First-principles data

We ran PBEsol on HSE06 geometries on Mg on Hf's site next to W on Hf's site in monoclinic HfO2 (space group P21/c) (charge -2, spin 1, about C1 symmetry, nucleus: Hf with 7 O at 2.06 to 2.25 Å, 3.41 Å from the atom with the most spin) and found that its Voronoi spin population of the atom is 0.009 electrons.

When a Sc_Si center in beta-SiC (3C polytype, charge 0, spin 1/2, about C3v symmetry, nucleus: Si with 4 C at 1.88 to 1.89 Å, 3.3 Å from the atom with the most spin, mean of 3 alike) is calculated with PBEsol on HSE06 geometries, the Voronoi spin population of the atom is 0.000 electrons.